Calculated properties

We ran PBEsol on InGaP₂ [R3m] (on the lattice of InGaAs2) and found that its mean distance to the closest neighbouring atom is 2.493 Å and its average distance from the P site to its 4 nearest neighbors is 2.549 Å.
We ran PBEsol on a 2D sheet of titanium(IV) selenide (-1.2% biaxial strain in its plane) and found that its mean distance to the closest neighbouring atom is 2.526 Å, its thickness d from the bottommost to the topmost atom is 3.151 Å, its minimum first-shell distance around Ti is 2.526 Å and its d_max from Ti to its first coordination shell is 2.526 Å.
We ran PBE on cubic potassium metatantalate (-4.5% uniaxial strain along [111], other dimensions held) and found that its mean distance to the closest neighbouring atom is 2.140 Å, its minimum first-shell distance around O is 1.984 Å and its d_max from O to its first coordination shell is 1.984 Å.
When 3R-ScCuO₂ (+2.25% shear strain between [11-20] and [1-100]) is calculated with PBEsol, the mean distance to the closest neighbouring atom is 1.888 Å, the minimum first-shell distance around O is 1.817 Å and the d_max from O to its first coordination shell is 1.817 Å.
We ran r²SCAN on Nb₄AlC₃ MAX phase (-2.25% biaxial strain in the (11-20) plane, other dimensions held) and found that its mean distance to the closest neighbouring atom is 2.240 Å, its minimum first-shell distance around Nb is 2.130 Å and its d_max from Nb to its first coordination shell is 2.231 Å.
We ran PBE on Cu₂InGaSe₄ [I4̄] (+1.5% biaxial strain in the (110) plane, other dimensions held) and found that its mean distance to the closest neighbouring atom is 2.495 Å, its minimum first-shell distance around Se is 2.463 Å and its d_max from Se to its first coordination shell is 2.668 Å.
When CoNiSi₄ [P4/mmm] (+2% biaxial strain in the (001) plane, other dimensions held) is calculated with PBEsol, the mean distance to the closest neighbouring atom is 2.332 Å, the minimum first-shell distance around Co is 2.328 Å and the d_max from Co to its first coordination shell is 2.328 Å.
When indium(II) sulfide [I4/mcm] (on the lattice of InSe) is calculated with PBEsol, the mean distance to the closest neighbouring atom is 2.722 Å and the average distance from the S site to its 2 nearest neighbors is 2.508 Å.
When NaBiSe₂ [P4/mmm] (on the lattice of NaBiS2) is calculated with r²SCAN, the mean distance to the closest neighbouring atom is 2.762 Å and the average distance from the Se site to its 6 nearest neighbors is 2.835 Å.
We ran r2SCAN+rVV10 on SnMoS₄ [P2/m] (on the lattice of SnMoSe4) and found that its mean distance to the closest neighbouring atom is 2.472 Å and its average distance from the S site to its 3 nearest neighbors is 2.564 Å.
We ran r²SCAN on Rb₂LiVS₄ [Fddd] (on the lattice of Cs2LiVS4) and found that its mean distance to the closest neighbouring atom is 2.539 Å and its average distance from the Rb site to its 8 nearest neighbors is 3.697 Å.
We ran PBEsol on CsTi2P2 [I4/mmm] (on the lattice of CsMn2P2) and found that its mean distance to the closest neighbouring atom is 2.588 Å and its average distance from the Ti site to its 4 nearest neighbors is 2.383 Å.
We ran PBEsol on V₃TaNb₂C₆ [P6̄] (+2.4% shear strain between [11-20] and [1-100]) and found that its mean distance to the closest neighbouring atom is 2.037 Å, its minimum first-shell distance around Ta is 2.223 Å and its d_max from Ta to its first coordination shell is 2.227 Å.
When Ag₂SiTeO₆ [R3] (+3.6% biaxial strain in the (0001) plane, other dimensions held) is calculated with LDA, the mean distance to the closest neighbouring atom is 1.950 Å, the minimum first-shell distance around Si is 1.822 Å and the d_max from Si to its first coordination shell is 1.843 Å.
We ran PBE on GeSiO₄ [P1] (C2 order with 25% unlike pairs) (remark: doubtful) and found that its mean distance to the closest neighbouring atom is 1.694 Å.
We ran PBEsol on L12 Fe₃Pt (+2% uniaxial strain along [001], other dimensions held) and found that its mean distance to the closest neighbouring atom is 2.593 Å, its minimum first-shell distance around Pt is 2.593 Å and its d_max from Pt to its first coordination shell is 2.619 Å.
When α-gallium(III) fluoride (on the lattice of AlF3) is calculated with PBEsol, the mean distance to the closest neighbouring atom is 1.910 Å and the average distance from the Ga site to its 6 nearest neighbors is 1.910 Å.
We ran PBEsol on Al₅PAs₄ [I4̄] (-4.5% biaxial strain in the (001) plane, other dimensions held) and found that its mean distance to the closest neighbouring atom is 2.346 Å, its minimum first-shell distance around As is 2.383 Å and its d_max from As to its first coordination shell is 2.386 Å.
We ran r²SCAN on KZnCO₃F [P6̄m2] (on the lattice of KCdCO3F) and found that its mean distance to the closest neighbouring atom is 1.763 Å and its average distance from the Zn site to its 2 nearest neighbors is 2.218 Å.
When Cu₂Co₃ [P3̄m1] (on the lattice of Cu2Al3) is calculated with PBE, the mean distance to the closest neighbouring atom is 2.477 Å and the mean first-shell distance at the Co site is 2.702 Å.
We ran PBEsol on In₅Ga₃Te₈ [C2] (+1.6% biaxial strain in the (100) plane, other dimensions held) and found that its mean distance to the closest neighbouring atom is 2.812 Å, its minimum first-shell distance around In is 2.814 Å and its d_max from In to its first coordination shell is 3.247 Å.
When Na₂SrV₄O₁₂ [P4/nbm] (+3% uniaxial strain along [110], other dimensions held) is calculated with PBEsol, the mean distance to the closest neighbouring atom is 1.816 Å, the minimum first-shell distance around V is 1.651 Å and the d_max from V to its first coordination shell is 1.803 Å.
When TaPt₃ [Pmmn] (-3% biaxial strain in the (001) plane, other dimensions held) is calculated with r²SCAN, the mean distance to the closest neighbouring atom is 2.700 Å, the minimum first-shell distance around Pt is 2.698 Å and the d_max from Pt to its first coordination shell is 2.823 Å.
When PdF2 [P42/mnm] (on the lattice of NiF2) is calculated with PBEsol, the mean distance to the closest neighbouring atom is 1.924 Å and the average distance from the Pd site to its 6 nearest neighbors is 1.996 Å.